Calculated properties

Calculations on aluminum interstitial migration in diamond-cubic germanium (Fd-3m) (path: the lowest for long-range travel, charge +1) with PBEsol (remark: the same calculation in r2SCAN missed its lab check) yield a lowest eigenvalue of the saddle-point elastic dipole tensor relative to the orientation-averaged ground state (positive for lattice expansion) of -1.4 eV, an intermediate principal value of the saddle-point elastic dipole tensor relative to the orientation-averaged ground state (positive = expansive) of 4.9 eV and a ΔP$_{max}$, largest principal elastic dipole of the transition state after subtracting the orientation-averaged ground-state dipole (positive for dilatation of the crystal) of 4.9 eV.
With DD-r2SCAN, we obtain for tin interstitial migration in baddeleyite (zirconia) (path: the lowest for long-range travel along one line, charge +4) (remark: not checked against measurements) a lowest eigenvalue of the saddle-point elastic dipole tensor relative to the orientation-averaged ground state (positive for lattice expansion) of 0.4 eV, an intermediate principal value of the saddle-point elastic dipole tensor relative to the orientation-averaged ground state (positive = expansive) of 5.0 eV and a ΔP$_{max}$, largest principal elastic dipole of the transition state after subtracting the orientation-averaged ground-state dipole (positive for dilatation of the crystal) of 18.8 eV.
Calculations on diffusion of the $\mathrm{N_{O}}$-$\mathrm{V_{O}}$ complex in HfO$_2$ (hafnium oxide) (Pca2$_1$) (path: the lowest for long-range travel along one line, charge +1) with r²SCAN (remark: a rival form or path lies close; not checked against measurements) yield a lowest eigenvalue of the saddle-point elastic dipole tensor relative to the orientation-averaged ground state (positive for lattice expansion) of -12.3 eV, an intermediate principal value of the saddle-point elastic dipole tensor relative to the orientation-averaged ground state (positive = expansive) of 8.5 eV and a ΔP$_{max}$, largest principal elastic dipole of the transition state after subtracting the orientation-averaged ground-state dipole (positive for dilatation of the crystal) of 12.1 eV.
With HSE06, we obtain for germanium interstitial migration in ordered Hf$_{0.5}$Zr$_{0.5}$O$_2$ (Pc) (an ordered alloy, path: the lowest for long-range travel along one line, charge +4) (remark: a rival form or path lies close; not checked against measurements) a lowest eigenvalue of the saddle-point elastic dipole tensor relative to the orientation-averaged ground state (positive for lattice expansion) of -14.1 eV, an intermediate principal value of the saddle-point elastic dipole tensor relative to the orientation-averaged ground state (positive = expansive) of -7.2 eV and a ΔP$_{max}$, largest principal elastic dipole of the transition state after subtracting the orientation-averaged ground-state dipole (positive for dilatation of the crystal) of 9.7 eV.
Calculations on potassium interstitial migration in alpha-quartz silica (P3$_2$21) (path: the lowest for long-range travel along one line, charge +1) with PBEsol (remark: depends on the cell's size; not checked against measurements) yield a lowest eigenvalue of the saddle-point elastic dipole tensor relative to the orientation-averaged ground state (positive for lattice expansion) of -3.4 eV, an intermediate principal value of the saddle-point elastic dipole tensor relative to the orientation-averaged ground state (positive = expansive) of 0.8 eV and a ΔP$_{max}$, largest principal elastic dipole of the transition state after subtracting the orientation-averaged ground-state dipole (positive for dilatation of the crystal) of 4.7 eV.
With PBEsol, we obtain for diffusion of the $\mathrm{Mg_{Zn}}$-$\mathrm{V_{Zn}}$ complex in wurtzite zinc oxide (path: the lowest for long-range travel within one plane, charge -2) (remark: a rival form or path lies close; not checked against measurements) a lowest eigenvalue of the saddle-point elastic dipole tensor relative to the orientation-averaged ground state (positive for lattice expansion) of -4.6 eV, an intermediate principal value of the saddle-point elastic dipole tensor relative to the orientation-averaged ground state (positive = expansive) of 0.3 eV and a ΔP$_{max}$, largest principal elastic dipole of the transition state after subtracting the orientation-averaged ground-state dipole (positive for dilatation of the crystal) of 2.0 eV.
Calculations on diffusion of the $\mathrm{Zr_{Au}}$-$\mathrm{V_{Au}}$ complex in Au (gold) (Fm-3m) (path: the lowest for long-range travel) with PBEsol (remark: this method missed its lab check) yield a lowest eigenvalue of the saddle-point elastic dipole tensor relative to the orientation-averaged ground state (positive for lattice expansion) of -0.4 eV, an intermediate principal value of the saddle-point elastic dipole tensor relative to the orientation-averaged ground state (positive = expansive) of 0.8 eV and a ΔP$_{max}$, largest principal elastic dipole of the transition state after subtracting the orientation-averaged ground-state dipole (positive for dilatation of the crystal) of 6.6 eV.
With PBEsol, we obtain for diffusion of the $\mathrm{F_{O}}$-$\mathrm{V_{O}}$ complex in theta-alumina (path: the lowest for long-range travel along one line, charge +1) (remark: not checked against measurements) a lowest eigenvalue of the saddle-point elastic dipole tensor relative to the orientation-averaged ground state (positive for lattice expansion) of -1.3 eV, an intermediate principal value of the saddle-point elastic dipole tensor relative to the orientation-averaged ground state (positive = expansive) of 6.7 eV and a ΔP$_{max}$, largest principal elastic dipole of the transition state after subtracting the orientation-averaged ground-state dipole (positive for dilatation of the crystal) of 8.9 eV.